DFT results

Compound & System & Method & Density of electronic states g(E) within roughly 0.2 eV on either side of the Fermi level [states/eV per atom] \\
\hline
Cu (copper) & (1 1 1) slab, 8.2 Å thick film & LDA & 0.328 \\